First-principles data

1. P63/mmc Mg(0001) on P-3m1 PtSe2(0001): r2SCAN+rVV10 work of separation 0.774 J/m², shortest distance across 2.65 Å, contact potential -1.08 eV
2. P-6m2 WC(10-10) on P42/n Zr3Ge(100): r2SCAN+rVV10 work of separation 4.52 J/m², shortest distance across 2.15 Å, contact potential 2.23 eV
3. Ti3AlC(100)/cubic LaAlO3(110) stack: r2SCAN+rVV10 (remark: this method failed a lab check: work of separation) work of separation 1.74 J/m²
4. MgI2/Sb2Te3 van der Waals heterostructure: r2SCAN+rVV10 with HSE06 band edges electron barrier from the lower sheet into the upper 1.93 eV
5. SnSe2/antimonene van der Waals heterostructure: r2SCAN+rVV10 (remark: unreliable, as it has next to no gap) binding energy 12.8 meV/Å², spacing 3.60 Å, interface dipole 0.504 eV
6. CoCr on amorphous HfSiO4: DFT-r2SCAN (remark: a learned potential made the glass) work function of the parted electrode 4.07 eV, unrelaxed work of separation 1.43 J/m²
7. NiAs(10-10)/InF3(0001) stack: r2SCAN+rVV10 (remark: this method failed a lab check: work of separation) work of separation 0.112 J/m²
8. film of Pr2O2S(01-11) on LiCl(100): r2SCAN+rVV10 with HSE06 band edges (remark: 4f levels left out) valence offset (film less substrate) 1.64 eV, conduction offset (film less substrate) -2.38 eV
9. R-3m RbLuSe2(0001) on F-43m GaAs(111)A, fit 2: r2SCAN+rVV10 work of separation 0.343 J/m², shortest distance across 3.58 Å, interface dipole -2.19 eV
10. β-(In0.125Ga0.875)2O3–β-Ga2O3 heterointerface on β-Al1.5In0.5O3(001): a dielectric-dependent hybrid + SOC (remark: this method failed a lab check: barrier for holes) hole barrier from the first layer into the second 0.0107 eV
11. YGa2(11-20)/body-centered cubic W(110) stack: r2SCAN+rVV10 work of separation 3.56 J/m², shortest distance across 2.54 Å, contact potential -0.684 eV
12. Sr0.5Pb0.5ZrO3–Ba0.5Sr0.5ZrO3 heterointerface on PbZrO3(001): a dielectric-dependent hybrid + SOC (remark: this method failed a lab check: barrier for electrons) electron barrier from the first layer into the second -0.00930 eV